{"formula": "monoclinic RuSi", "sg": "P2_1/c", "xc": "DFT-r2SCAN", "mean bond length between the Ru site and its 13 nearest neighbours [Å]": 2.697}